| Crystal | Case | Theory | Remark | Result |
|---|---|---|---|---|
| pristine (100) surface of TiN | reaction Ta(NMe2)5 → Ta(NMe2)4* + NMe2* (Ta(NMe2)5 = pentakis(dimethylamido)tantalum), 1.16 nm² cell, gas at 10 Pa | transition-state theory on r2SCAN+rVV10 | this method missed its lab check on sticking probabilities; crowded by its periodic images; the product can fall back, so it assumes a further step that takes 1 s | lg(r_net / s⁻¹) per site, competing pathways excluded, T = 150 °C -0.7; lg(r_net / s⁻¹) per site, competing pathways excluded, T = 250 °C -1.8; lg(r_net / s⁻¹) per site, competing pathways excluded, T = 350 °C -4.4; lg(r_net / s⁻¹) per site, competing pathways excluded, T = 450 °C -6.3 |
| clean W(110) | reaction HfCp(NMe2)3 → Hf(C5H5)(NMe2)2* + NMe2* (HfCp(NMe2)3 = (cyclopentadienyl)tris(dimethylamido)hafnium) at a full inhibitor layer of octylphosphonic acid (bound by OctPO3H2 → PC8H18O3* + ½ H2; 5.4 per nm²), 1.48 nm² cell, gas at 10 Pa | transition-state theory on r2SCAN+rVV10 | not checked against measurements; a structure isn't fully relaxed; a surface atom is drawn up, over an unknown barrier; from a constrained structure, not a true saddle; its electronic state is in doubt; the final products' energy is unknown; with estimated vibrations | lg(r_net / s⁻¹) per site, competing pathways excluded, T = 150 °C -165.8; lg(r_net / s⁻¹) per site, competing pathways excluded, T = 250 °C -135.5; lg(r_net / s⁻¹) per site, competing pathways excluded, T = 350 °C -114.8 |
| amorphous Al2O3 surface with an OH density of 7.2 nm⁻² | reaction [C2H3O2]* + MoO2Br2 → Br* + [C2H3O2]MoO2Br* at a full inhibitor layer of acetic acid (bound by AcOH + OH* → C2H3O2* + H2O; 5.4 per nm²), 1.11 nm² cell, gas at 10 Pa | transition-state theory on r2SCAN+rVV10 | not checked against measurements; a chelated product may be lower; from a constrained structure, not a true saddle; includes a rearrangement of the surface; one patch of a glass that a learned potential made; other bonds change too; the product can fall back, so it assumes a further step that takes 1 s; the reference layer relaxed to a lower form; the slab has a lower form; with estimated vibrations | lg(r_net / s⁻¹) per site, competing pathways excluded, T = 250 °C -15.3; lg(r_net / s⁻¹) per site, competing pathways excluded, T = 400 °C -14.9; lg(r_net / s⁻¹) per site, competing pathways excluded, T = 550 °C -14.7 |
| amorphous Si3N4 surface with 4.3 NH2 nm⁻² and 4.3 NH nm⁻² | reaction N-H* + SiH2(NEt2)2 → N-SiH(NEt2)2* + H2 (SiH2(NEt2)2 = bis(diethylamino)silane), 2.33 nm² cell, gas at 10 Pa | transition-state theory on optB88-vdW//r2SCAN+rVV10 | r2SCAN+rVV10 missed its lab check on sticking probabilities; its edge-sharing tetrahedra may be unusually reactive; one patch of a glass that a learned potential made; the slab has a lower form; with estimated vibrations | lg(r_net / s⁻¹) per site, competing pathways excluded, T = 150 °C -8.0; lg(r_net / s⁻¹) per site, competing pathways excluded, T = 250 °C -7.0; lg(r_net / s⁻¹) per site, competing pathways excluded, T = 350 °C -6.3; lg(r_net / s⁻¹) per site, competing pathways excluded, T = 450 °C -5.8 |
| amorphous SiO2 surface with an OH density of 4.1 nm⁻² | reaction Ru(tmm)(CO)3 → Ru(tmm)(CO)2* + CO (Ru(tmm)(CO)3 = tricarbonyl(trimethylenemethane)ruthenium) at a full inhibitor layer of butanoic acid (bound by nPrCOOH + OH* → C4H7O2* + H2O; 3.4 per nm²), 1.45 nm² cell, gas at 10 Pa | transition-state theory on r2SCAN+rVV10 | not checked against measurements; an unconfirmed saddle; one patch of a glass that a learned potential made; the separated products may be too high; the slab has a lower form; with estimated vibrations | lg(r_net / s⁻¹) per site, competing pathways excluded, T = 150 °C -17.5; lg(r_net / s⁻¹) per site, competing pathways excluded, T = 250 °C -14.4; lg(r_net / s⁻¹) per site, competing pathways excluded, T = 350 °C -12.4 |
| a-Si2N2O with mixed termination (1.7 NH2 + 3.4 OH + 3.4 NH per nm²) | reaction Ge2H6 → Ge2H5* + H* (with the H going to the surface's N or O, opening one of the surface's Si-N bonds), 1.18 nm² cell, gas at 10 Pa | transition-state theory on ωB97M-V//r2SCAN+rVV10 | r2SCAN+rVV10 missed its lab check on sticking probabilities; an unconfirmed saddle; its edge-sharing tetrahedra may be unusually reactive; one patch of a glass that a learned potential made; the product can fall back, so it assumes a further step that takes 1 s; the saddle may be that of another motion; the slab has a lower form; with estimated vibrations | lg(r_net / s⁻¹) per site, competing pathways excluded, T = 150 °C -15.4; lg(r_net / s⁻¹) per site, competing pathways excluded, T = 250 °C -14.3; lg(r_net / s⁻¹) per site, competing pathways excluded, T = 350 °C -14.1; lg(r_net / s⁻¹) per site, competing pathways excluded, T = 450 °C -13.9 |
| clean Cu(111) | reaction Ru(dmbd)(CO)3 → Ru(dmbd)(CO)2* + CO* (Ru(dmbd)(CO)3 = tricarbonyl(2,3-dimethylbutadiene)ruthenium) at a full inhibitor layer of butylphosphonic acid (bound by BuPO3H2 → PC4H10O3* + ½ H2; 5.4 per nm²), less one molecule per cell,, 1.48 nm² cell, gas at 10 Pa | transition-state theory on optB88-vdW//r2SCAN+rVV10 | not checked against measurements; a higher saddle may lie on the way; from a constrained structure, not a true saddle; the inhibitors move aside, over an unknown barrier; the product can fall back, so it assumes a further step that takes 1 s; the reference layer relaxed to a lower form; the top may be a constrained point on the way into the layer; with estimated vibrations | lg(r_net / s⁻¹) per site, competing pathways excluded, T = 150 °C -33.9; lg(r_net / s⁻¹) per site, competing pathways excluded, T = 250 °C -30.6; lg(r_net / s⁻¹) per site, competing pathways excluded, T = 350 °C -28.3 |
| amorphous HfO2 with 6.7 OH per nm² | reaction O-[C3H9Si]* + HfCp(NMe2)3 → O-Hf(C5H5)(NMe2)2* + [C3H9Si]NMe2 (HfCp(NMe2)3 = (cyclopentadienyl)tris(dimethylamido)hafnium) at a full inhibitor layer of (dimethylamino)trimethylsilane (bound by SiMe3(NMe2) + H* → SiC3H9* + C2H7N; 2.5 per nm²), less one molecule per cell,, 1.19 nm² cell, gas at 10 Pa | transition-state theory on ωB97M-V//r2SCAN+rVV10 | not checked against measurements; from a constrained structure, not a true saddle; one patch of a glass that a learned potential made; other bonds change too; the true top may be higher; with estimated vibrations | lg(r_net / s⁻¹) per site, competing pathways excluded, T = 150 °C -11.9; lg(r_net / s⁻¹) per site, competing pathways excluded, T = 250 °C -10.5; lg(r_net / s⁻¹) per site, competing pathways excluded, T = 350 °C -9.6 |
| hydroxylated monoclinic ZrO2(-111) with 4.5 bridging OH nm⁻² | reaction C4H9S* + H* → BuSH at a full inhibitor layer of butanethiol (bound by BuSH + OH* → C4H9S* + H2O; 3.0 per nm²), 1.33 nm² cell | transition-state theory on optB88-vdW//r2SCAN+rVV10 | r2SCAN+rVV10 missed its lab check on layers' densities and losses; the loss may only thin the layer | lg(r_net / s⁻¹) per site, competing pathways excluded, T = 150 °C -2.9; lg(r_net / s⁻¹) per site, competing pathways excluded, T = 250 °C 1.2; lg(r_net / s⁻¹) per site, competing pathways excluded, T = 350 °C 4.0; lg(r_net / s⁻¹) per site, competing pathways excluded, T = 450 °C 5.9 |
| clean Ru(0001) | reaction [C2H5O]* + Hf(NEtMe)4 → NEtMe* + [C2H5O]Hf(NEtMe)3 (Hf(NEtMe)4 = tetrakis(ethylmethylamido)hafnium) at a full inhibitor layer of ethanol (bound by EtOH → C2H5O* + ½ H2; 5.7 per nm²), less one molecule per cell,, 1.57 nm² cell, gas at 10 Pa | transition-state theory on rev-vdW-DF2//r2SCAN+rVV10 | not checked against measurements; an unconfirmed saddle; the separated products may be too high; the top may be a constrained point on the way into the layer; with estimated vibrations | lg(r_net / s⁻¹) per site, competing pathways excluded, T = 150 °C -19.8; lg(r_net / s⁻¹) per site, competing pathways excluded, T = 250 °C -17.4; lg(r_net / s⁻¹) per site, competing pathways excluded, T = 350 °C -15.7 |
| O-Ru(PhEt)(Et-chd·H)* on a-TiO2 (4.1 OH per nm²), formed by reaction of Ru(PhEt)(Et-chd) with O-H* | reaction Ru(PhEt)(Et-chd·H)* + H2 → RuH(PhEt)* + Et-chd·H2, 1.46 nm² cell, gas at 10 Pa | transition-state theory on rev-vdW-DF2//r2SCAN+rVV10 | not checked against measurements; a higher saddle may lie on the way; a lower path may exist; one patch of a glass that a learned potential made; the precursor's own reaction is doubtful; the saddle may be that of another motion; with estimated vibrations | lg(r_net / s⁻¹) per site, competing pathways excluded, T = 150 °C -12.1; lg(r_net / s⁻¹) per site, competing pathways excluded, T = 250 °C -9.1; lg(r_net / s⁻¹) per site, competing pathways excluded, T = 350 °C -7.0; lg(r_net / s⁻¹) per site, competing pathways excluded, T = 450 °C -5.4 |
| amorphous Ta2O5 surface with an OH density of 4.7 nm⁻² | reaction [C4H9O3P]H* + MoO2Cl2 → [C4H9O3P]MoO2Cl* + HCl at a full inhibitor layer of butylphosphonic acid (bound by BuPO3H2 + OH* → PC4H10O3* + H2O; 4.7 per nm²), 1.27 nm² cell, gas at 10 Pa | transition-state theory on rev-vdW-DF2//r2SCAN+rVV10 | not checked against measurements; one patch of a glass that a learned potential made; the slab has a lower form; with estimated vibrations | lg(r_net / s⁻¹) per site, competing pathways excluded, T = 250 °C -8.9; lg(r_net / s⁻¹) per site, competing pathways excluded, T = 400 °C -7.0; lg(r_net / s⁻¹) per site, competing pathways excluded, T = 550 °C -5.7 |
| clean Mo(110) | reaction MoO2Cl2 → MoO2Cl* + Cl* at a full inhibitor layer of 3-hexyne (bound by hexyne → C6H9* + ½ H2; 3.3 per nm²), 1.54 nm² cell, gas at 10 Pa | transition-state theory on optB88-vdW//r2SCAN+rVV10 | not checked against measurements; from a constrained structure, not a true saddle; the adsorbed precursor is ionized, so this holds only at about one per cell; the top may be a constrained point on the way into the layer; with estimated vibrations | lg(r_net / s⁻¹) per site, competing pathways excluded, T = 250 °C -1.1; lg(r_net / s⁻¹) per site, competing pathways excluded, T = 400 °C -1.0; lg(r_net / s⁻¹) per site, competing pathways excluded, T = 550 °C -1.1 |
| OH-covered Cu2O(100) (5.6 bridging OH per nm²), a model for native Cu oxide | reaction [C4H9S]* + HfCl4 → Cl* + [C4H9S]HfCl3 at a full inhibitor layer of butanethiol (bound by BuSH + OH* → C4H9S* + H2O; 5.6 per nm²), less one molecule per cell,, 1.43 nm² cell, gas at 10 Pa | transition-state theory on r2SCAN+rVV10 | not checked against measurements; from a constrained structure, not a true saddle; the true top may be higher; with estimated vibrations | lg(r_net / s⁻¹) per site, competing pathways excluded, T = 150 °C -20.1; lg(r_net / s⁻¹) per site, competing pathways excluded, T = 250 °C -16.3; lg(r_net / s⁻¹) per site, competing pathways excluded, T = 350 °C -13.8 |